Q: What does harmonic transition-state theory on r2SCAN+rVV10//rev-vdW-DF2 give for the decomposition of surface-bound Mo(CH2CHCHCH2)3 to surface-bound Mo(CH2CHCHCH2)2(CH2CHCHCH) and H on Mo(110) with 11.4 coadsorbed O atoms per nm² (1.75 nm² cell) (remark: the same calculation in rev-vdW-DF2 missed its lab check on clean surfaces' barriers; the layer has a lower arrangement that the search missed; a lower path may have been missed; any barrier to entering the layer is left out; may be too fast, as any rise to the separated fragments isn't counted)?
A: The log10 of the reaction probability per collision from the gas (300 °C, if the layer doesn't block it) is 0.0.

Task: estimate the harmonic transition-state theory on r2SCAN+rVV10//rev-vdW-DF2 result for the CH3CH2I* → CH3CHI* + H* step on the (0001) facet of Ru precovered with 0.6 p-cymene per nm² (1.59 nm² cell, cymene: p-cymene) (remark: the same calculation in rev-vdW-DF2 missed its lab check on clean surfaces' barriers; any barrier to entering the layer is left out; only an estimate, as no saddle converged; further bonds break past the saddle).
Answer: log10 of the reaction probability per collision from the gas (300 °C, if the layer doesn't block it) -1.7

Task: estimate the harmonic transition-state theory on RPBE//rev-vdW-DF2 result for the reaction CH3CH2OH* → CH3CHOH* + H* on Ir(111) precovered with 2.5 Me-amd per nm² (1.61 nm² cell, Me-amd: N,N'-dimethylacetamidinate) (remark: any barrier to entering the layer is left out).
Answer: log10 of the reaction probability per collision from the gas (300 °C, if the layer doesn't block it) -14.9